formula & case & theory & remark & reactive chemisorption energy, gas-phase reference (negative = exothermic) [eV] \\
\hline
AlCl3 adsorbed on fluorinated wurtzite ZnO(10-10), with 11.9 F per nm² & coverage 0.75 per nm², reacted: split into AlCl2 (on F and O) and Cl (on Zn), 1 Al-Cl bond opened & ωB97M-V//r2SCAN+rVV10 & not checked against measurements; counts from the monomer, though the vapour can be largely dimers; the surface is metastable, as it has a lower form; other products may be lower & -2.95 \\
O2 adsorbate on an unpassivated Si0.5Ge0.5(100) substrate, p(2×2) buckled-dimer reconstruction & coverage 0.82 per nm², reacted: split into O (on Si) and O (on Ge and Si), 1 O-O bond opened & rev-vdW-DF2//r2SCAN+rVV10 & the same calculation in r2SCAN+rVV10 missed its lab check; one random arrangement of the alloy; other products may be lower & -7.02 \\
HCl on bare Si(111)-(2×2) featuring adatoms and rest atoms & coverage 0.65 per nm², reacted: split into Cl (on Si) and H (on Si), 1 Cl-H bond opened & RPBE-D3//r2SCAN+rVV10 & the same calculation in r2SCAN+rVV10 missed its lab check; other products may be lower & -2.33 \\
GeCl4 on unpassivated, bare Co(0001) & coverage 1.19 per nm², reacted: split into Ge (on Co) and 4 × Cl (on Co), 4 Ge-Cl bonds opened & vdW-DF2 & the same calculation in r2SCAN+rVV10 missed its lab check & -3.62 \\
clean amorphous HfO2 with adsorbed HF & coverage 0.84 per nm², reacted: split into F (on Hf) and H (on O), 1 F-H bond opened & r2SCAN+rVV10 & not checked against measurements; one small patch, and a learned potential made the glass; other products may be lower & -2.87 \\
HCl adsorbed on bare amorphous InGaZnO4 & coverage 0.86 per nm², reacted: split into Cl (on Zn) and H (on O), 1 Cl-H bond opened & rev-vdW-DF2//r2SCAN+rVV10 & not checked against measurements; one small patch, and a learned potential made the glass; other products may be lower & -2.28 \\
SiMeCl3 adsorbed on amorphous Al2O3 with 7.2 OH per nm² & coverage 0.90 per nm², reacted: split into SiCH3Cl2 (on O) and Cl (unbound), 1 Si-Cl bond opened & rev-vdW-DF2//r2SCAN+rVV10 & not checked against measurements; one small patch, and a learned potential made the glass; the surface is metastable, as it has a lower form; other products may be lower & -1.59 \\
HfCl4 on bare WC(0001) (W termination) & coverage 1.14 per nm², reacted: split into HfCl2 (on W) and 2 × Cl (on W), 2 Hf-Cl bonds opened & vdW-DF2 & the same calculation in r2SCAN+rVV10 missed its lab check; other products may be lower & -1.18 \\
AlMe3 adsorbed on the bare (111) surface of Cu2O & coverage 0.81 per nm², reacted: split into AlCH3 (on O), CH3 (on O) and CuCH3O (with CuO from the surface, unbound), 2 Al-C bonds opened & rev-vdW-DF2//r2SCAN+rVV10 & not checked against measurements; counts from the monomer, though the vapour can be largely dimers; other products may be lower & -3.88 \\
ZrCp(NMe2)3 adsorbed on amorphous SiO2 with 4.1 OH per nm² & coverage 0.69 per nm², reacted: ZrC11H24N3 (with H from the surface, on O) & ωB97M-V//r2SCAN+rVV10 & the same calculation in r2SCAN+rVV10 missed its lab check; one small patch, and a learned potential made the glass; the surface is metastable, as it has a lower form; other products may be lower & -2.38 \\
acetic acid adsorbed on bare cubic TaN(100), distorted & coverage 0.65 per nm², reacted: split into C2H3O (on Ta) and OH (on Ta), 1 C-O bond opened & r2SCAN+rVV10 & this method missed its lab check; the thin slab distorts; the surface is metastable, as it has a lower form; other products may be lower & -3.15 \\
HfCp(NMe2)3 adsorbed on hydroxylated monoclinic ZrO2(-111), with 4.5 bridging OH per nm² & coverage 0.75 per nm², reacted: HfC11H24N3 (with H from the surface, on O) & rev-vdW-DF2//r2SCAN+rVV10 & not checked against measurements; other products may be lower & -1.70 \\